First-principles data

formula, space group, system, method, remark, result
Si(100)-(2×1) slab with one OH at the same end of every dimer in a row and one H at the opposite end, -, "F atom (bonded to Si of the surface) of reacted hexafluorobutadiene (split into C4F5 (on Si) and F (on Si)), adsorbate coverage of 0.85 per nm²", PBEsol ΔSCF on r2SCAN+rVV10 geometries, not checked against measurements; other products may be lower, "F 1s CLS (ref. F bonded to C in C4F6 gas, heavy-neighbour distance 1.35 Å) -3.62 eV"
WAl12, Im-3, r2SCAN structure, HSE06 + Boltzmann transport with a constant mean free path, the same calculation in r2SCAN missed its lab check, "ordinary RH (295 K, B → 0) -6.88 ×10⁻¹⁰ m³/C"
beta-Si3N4, -, "vanadium dopant on a Si site, lowest formation energy configuration for each q", r²SCAN, not checked against measurements, "ΔV_rel (q = -1, EF = EV) 8.5 Å³; defect relaxation volume in charge state -1 at EF = E_CBM 6.2 Å³"
"Zn and Zr co-doped wurtzite GaN (16.7% and 16.7% of cation sites, respectively)", -, "σ = 0, Ga32Zn8Zr8N48 SQS (one configuration), lowest path found for P reversal of 48 f.u., no constraint on the path", r²SCAN, not checked against measurements, "energy barrier to polarisation reversal, ΔEb 81.3 meV per formula unit"
dissociative attachment process e + WO2Br → Br⁻ + WO2 in the gas phase, -, -, PBE0-D3(BJ)//ωB97X-D3(BJ), not checked against measurements, thermochemical onset at 0 K 1.00 eV
gaseous Ru(MeCp), -, name: (methylcyclopentadienyl)ruthenium, B2GP-PLYP-D3(BJ)//ωB97X-D3(BJ), -, ionisation energy (vertical) 5.47 eV
the gas-phase dissociative electron attachment e⁻ + MoOF2 → MoF2⁻ + O, -, -, r2SCAN-D4//ωB97X-D3(BJ), not checked against measurements; a ground state's spin is unsure, thermochemical onset at 0 K 5.54 eV
"4H-SiC:B (P63mc, 1.56% of Si sites, [B] = 7.6×10²⁰ cm⁻³)", -, "ordered neutral h-site dopants, 4 C neighbors, undoped-host lattice (r2SCAN), site sym. 3m, w/o SOC", LAK on r2SCAN geometries, "the same calculation in HSE06 missed its lab check; another form is close in energy, and other methods may prefer it", theoretical doping-induced band gap change between the host-like band edges -0.040 eV